DFT results

Within DFT-r2SCAN, Pt5Zn3 in Cmmm is found to have a shortest Pt–Zn distance of 2.60 angstrom and a distance between nearest platinum atoms of 2.71 angstrom.